Calculated properties

PBEsol on r²SCAN geometries run on excess Zn atom in non-crystalline Na2Si2O5, charge +2, Fermi level at mid-gap, mean over cells' lowest sites (remark: not checked against measurements; a learned potential made the glass) finished: solution energy (against bulk Zn) = 0.29 eV, solution energy (against a free Zn atom) = -1.29 eV
HSE06 on r²SCAN+rVV10 geometries run on t-ZrO2:Zn (P42/nmc) with 3.12% Zn on the cation sublattice and 1.56% charge-compensating V_O on the O sublattice, clamped to the polar phase's (001) plane at 0% biaxial strain, in its own lowest orientation, one quasi-random Zr31ZnO63 cell (remark: the same calculation in r2SCAN+rVV10 missed its lab check) finished: energy relative to the polar Pca21 film = 23.1 meV per formula unit
RPBE//rev-vdW-DF2 run on reaction Ru(Me-amd)2(CO)2* → Ru(CH3NC(CH3)NCH2)(Me-amd)(CO)2* + H* on Ru(10-15) precovered with 5.9 Si per nm², 1.69 nm² cell, Me-amd: N,N'-dimethylacetamidinate finished: energy of the transition state relative to the gas-phase reactant = 1.07 eV
GGA-PBEsol run on Mo5Si3 (I4/mcm), W5Si3-type structure, in shear on (110) along [001], other stresses relaxed (remark: not checked against measurements) finished: engineering shear strain at the peak stress = 24.5 %
r²SCAN+rVV10 run on OH- and H-capped Si0.5Ge0.5(100) (OH on the Si, H on the Ge of each dimer, on alternate sides of the row), reaction O-H* + InMe3 → O-InMe2* + CH4 (first ligand exchange), 1.22 nm² cell (remark: one random arrangement of the alloy) finished: zero-point correction to the activation barrier (from the adsorbed state) = -0.11 eV, zero-point correction to the transition-state energy (relative to the separated reactants) = -0.03 eV, zero-point correction to the adsorption energy before reaction = 0.08 eV, zero-point correction to the reaction energy (from the separated reactants to the separated products) = 0.05 eV
HISS run on a Ga vacancy near the interface of Al2O3 on As-terminated In0.5Ga0.5As(001), 8.3 Å into the In0.5Ga0.5As from interface 1, the upper As-terminated (001) face of In0.5Ga0.5As against Al2O3, at a site bonded to 4 As, Fermi level at the VBM of In0.5Ga0.5As, against α-Ga (remark: one site in one model; the defect moves or rebonds away from this site; not converged with the cell's size; a hybrid's energy for a metal is a doubtful reference; not checked against measurements) finished: formation energy (charge +1) = 2.83 eV
harmonic transition-state theory on r²SCAN+rVV10//rev-vdW-DF2 run on the reaction Si3H8* → SiH3SiH2SiH2* + H* on Co/Si-terminated CoSi(100) precovered with 3.4 CH2CHCH2 per nm², 1.17 nm² cell (remark: the same calculation in rev-vdW-DF2 missed its lab check on clean surfaces' barriers; the layer rearranges into a higher form than its reference, and a lower one may exist; the slab's lower magnetic state isn't used) finished: log10 of the reaction probability per collision from the gas (300 °C, if the layer doesn't block it) = 0.0
G0W0@ωB97X-D3(BJ)//ωB97X-D3(BJ) run on gaseous Mo(MeCp)2, name: bis(methylcyclopentadienyl)molybdenum (remark: not checked against measurements) finished: binding energy of occupied level 25 (counted from the highest, with levels of like energy grouped) = 26.6 eV